Calculated properties

Compound, experiment, Functional, Result
defect stannite In2HgTe4, -, SCAN, ΔHf -0.3 eV atom⁻¹
B2 cesium iodide, "C44 = 6.36 GPa (single crystal, 298 K)", r2SCAN+rVV10, elastic constant C33 26.9 GPa; elastic constant C44 9.0 GPa; elastic constant C66 9.0 GPa